First-principles data

crystal & case & method & remark & diffusion barrier of interstitial lithium along the most favourable path [eV] \\
\hline
sodalite-type C4A3 & ion: Li, by: interstitial, directions: 1 & r2SCAN (on a learned potential's structures, which DFT didn't relax again where its forces were small, with any size correction from that potential's own relaxations) & here with no correction for the supercell's size & 0.62 \\